Compound, Case, Theory, Remark, log10[k(250 °C)/s⁻¹] for the adsorbed precursor state reacting
bare Ru(0001), "reaction [C4H9S]* + HfCp(NMe2)3 → NMe2* + [C4H9S]Hf(C5H5)(NMe2)2 (HfCp(NMe2)3 = (cyclopentadienyl)tris(dimethylamido)hafnium) at a full inhibitor layer of butanethiol (bound by BuSH → C4H9S* + ½ H2; 5.7 per nm²), 1.57 nm² cell, gas at 10 Pa", transition-state theory on optB88-vdW//r2SCAN+rVV10, "not checked against measurements; a structure isn't fully relaxed; a surface atom is drawn up, over an unknown barrier; an inhibitor lifts off the surface, over an unknown barrier; from a constrained structure, not a true saddle; with estimated vibrations", -49.2
a-HfO2 slab with 6.7 surface OH per nm², "reaction Ru(tmm)(CO)3 → Ru(tmm)(CO)2* + CO (Ru(tmm)(CO)3 = tricarbonyl(trimethylenemethane)ruthenium) at a full inhibitor layer of butylphosphonic acid (bound by BuPO3H2 + OH* → PC4H10O3* + H2O; 3.3 per nm²), cell footprint 1.19 nm², gas pressure set to 10 Pa", transition-state theory on optB88-vdW//r2SCAN+rVV10, not checked against measurements; a higher saddle may lie on the way; an unconfirmed saddle; an upper limit; one patch of a glass that a learned potential made; with estimated vibrations, -16.9
amorphous Al2O3 with 7.2 OH per nm², "reaction O-H* + Mo(NtBu)2(NMe2)2 → O-Mo(NtBu)2(NMe2)* + HNMe2 (Mo(NtBu)2(NMe2)2 = bis(tert-butylimido)bis(dimethylamido)molybdenum) at a full inhibitor layer of butylphosphonic acid (bound by BuPO3H2 + OH* → PC4H10O3* + H2O; 5.4 per nm²), 1.11 nm² cell, gas at 10 Pa", transition-state theory on ωB97M-V//r2SCAN+rVV10, "not checked against measurements; crowded by its periodic images; from a constrained structure, not a true saddle; one patch of a glass that a learned potential made; the reference layer relaxed to a lower form; the slab has a lower form; with estimated vibrations", -159.4
Si-CH3-terminated amorphous SiO2 (4.1 groups per nm²), "reaction RuO4 → RuO4 (which only trades O with the surface, and is left with no bond to it), cell footprint 1.45 nm², gas pressure set to 10 Pa", transition-state theory on optB88-vdW//r2SCAN+rVV10, "r2SCAN+rVV10 missed its lab check on sticking probabilities; a lower path may exist; a lower, reacted state exists; may include the release of crowding strain; one patch of a glass that a learned potential made; the saddle may be that of another motion; the slab may have a lower form; with estimated vibrations", -12.0
"amorphous Si3N4 with 4.3 NH2 and 4.3 NH per nm², carrying the product of Ru(tmm)(CO)3 → Ru(tmm)(CO)2* + CO", "reaction Ru(tmm)(CO)2* + H2 → Ru(tmm)(CO)(H2)* + CO, cell footprint 1.16 nm², gas pressure set to 10 Pa", transition-state theory on HSE06-D3(BJ)//r2SCAN+rVV10, not checked against measurements; a lower path may exist; its edge-sharing tetrahedra may be unusually reactive; one patch of a glass that a learned potential made; the slab has a lower form; with estimated vibrations, -6.3
"amorphous Si2N2O surface model with NH2, OH and NH groups at respective areal densities of 1.7, 3.4 and 3.4 nm⁻²", "reaction O-H* + HfCl4 → O-HfCl3* + HCl at a full inhibitor layer of (dimethylamino)trimethylsilane (bound by SiMe3(NMe2) + H* → SiC3H9* + C2H7N; 2.5 per nm²), cell footprint 1.18 nm², gas pressure set to 10 Pa", transition-state theory on optB88-vdW//r2SCAN+rVV10, "not checked against measurements; from a constrained structure, not a true saddle; its edge-sharing tetrahedra may be unusually reactive; one patch of a glass that a learned potential made; the slab has a lower form; with estimated vibrations", -8.6
"W(110), with half a layer of O in threefold hollows (2×1)", "reaction H2 → H* + H* (on the surface's metal atoms), 1.13 nm² cell, gas at 10 Pa", transition-state theory on rev-vdW-DF2//r2SCAN+rVV10, r2SCAN+rVV10 missed its lab check on barriers, 9.4
bare Cu(111), "reaction [C6H5N]H* + Hf(NO3)4 → [C6H5N]Hf(NO3)3* + HNO3 at a full inhibitor layer of aniline (bound by aniline → C6H6N* + ½ H2; 5.4 per nm²), 1.48 nm² cell, gas at 10 Pa", transition-state theory on rev-vdW-DF2//r2SCAN+rVV10, "not checked against measurements; a lower path may exist; from a constrained structure, not a true saddle; with estimated vibrations", -63.9
a-Ta2O5 slab with 4.7 surface OH per nm², "reaction O-H* + Ru(tmm)(CO)3 → O-Ru(CO)3(tmm·H)* (Ru(tmm)(CO)3 = tricarbonyl(trimethylenemethane)ruthenium) at a full inhibitor layer of bis(dimethylamino)dimethylsilane (bound by SiMe2(NMe2)2 + H* → SiC4H12N* + C2H7N; 3.1 per nm²), cell footprint 1.27 nm², gas pressure set to 10 Pa", transition-state theory on HSE06-D3(BJ)//r2SCAN+rVV10, "not checked against measurements; an upper limit; from a constrained structure, not a true saddle; one patch of a glass that a learned potential made; the slab has a lower form; the true top may be higher; with estimated vibrations", -12.5